First-principles data

Al2AuTc (P4/mmm, #123) | r2SCAN meta-GGA | Tc 4d contribution to N(EF) in states per eV per Tc atom: 0.44 | Au 5d contribution to N(EF) in states per eV per Au atom: 0.033 | Al 3p contribution to N(EF) in states per eV per Al atom: 0.11
graphite (C) (P63/mmc, #194) | r²SCAN+rVV10 | K0: 165 GPa [measured: bulk modulus 33.8 GPa (graphite, 298 K, X-ray compression)]
Ag2SrGeSe2S2 (C2, #5) | r2SCAN meta-GGA | volume per atom: 24.2 Å³/atom
IrHfGe (Pnma, #62) | r2SCAN meta-GGA | electron occupation of the 4p subshell per germanium atom: 3.0 | DOS-weighted average of E − EF over occupied Ge 4p states: -4.43 eV
Al6CrTi (P4/mmm, #123) | r2SCAN meta-GGA | K0: 110 GPa
ZrTiBi (Cmcm) | r2SCAN meta-GGA | Zr 4d contribution to N(EF) in states per eV per Zr atom: 0.67 | Ti 3d contribution to N(EF) in states per eV per Ti atom: 0.67 | Bi 6s contribution to N(EF) in states per eV per Bi atom: 0.017 | Bi 6p contribution to N(EF) in states per eV per Bi atom: 0.090
AuPdBaSb2 (P21/m, #11) | r²SCAN+rVV10 | interband ε2 at 0.5 eV: 78 | interband ε2 at 0.75 eV: 48 | interband ε2 at 1 eV: 25 | interband ε2 at 1.25 eV: 16 | interband ε2 at 1.5 eV: 11 | interband ε2 at 2 eV: 11
SnIrMgSc (F-43m, #216) | r2SCAN meta-GGA | average electron effective mass: 1.00 m_0
Ga2Sc (I41/amd, #141) | r2SCAN meta-GGA | average Bader volume of Sc: 11.6 Å^3 | average Bader volume of Ga: 20.8 Å^3
CaIr2Ga2 (I4/mmm) | r2SCAN meta-GGA | optical absorption per unit volume of a small spherical particle in water between 400 and 700 nm: 15 μm²/μm³ | optical absorption per unit volume of a small spherical particle in water between 700 and 1350 nm: 5.4 μm²/μm³
FeMgCa2O6 (C2/m, #12) | HSE06 hybrid DFT | calculated band gap Eg: 0.00 eV
Pd8NbTi2 (C2/m, #12) | r2SCAN meta-GGA | minimum titanium–palladium bond distance d_min: 2.60 angstrom | minimum niobium–palladium bond distance d_min: 2.73 angstrom
GaFeMn14 (Cmmm, #65) | r2SCAN meta-GGA | ⟨q_Bader⟩(Mn): 0.07 e | ⟨q_Bader⟩(Fe): -0.40 e | ⟨q_Bader⟩(Ga): -0.52 e
Ti5Sn2As2 (Cmce) | r2SCAN meta-GGA | minimum titanium–arsenic bond distance d_min: 2.55 angstrom | minimum titanium–tin bond distance d_min: 2.77 angstrom
RhTe2Br (C2/m, #12) | r²SCAN+rVV10 shifted to the HSE06 gap | principal refractive index at 589 nm (27° from a): 3.35 | refractive index along the b axis at 589 nm: 4.62 | index of refraction at 589 nm for light polarized 13° from the c-axis: 5.52
Mn2BaF6 (P-31m, #162) | r²SCAN+U | me* (DOS): 0.34 m_0 | effective DOS Nc (T = 300 K): 4.9e+18 cm⁻³ | splitting between the lowest CB and the next like-spin CB: 2.55 eV | energy of the opposite-spin conduction band minimum above the CBM: 0.63 eV | hole effective mass: 11 m_0 | hole DOS effective mass: 9.7 m_0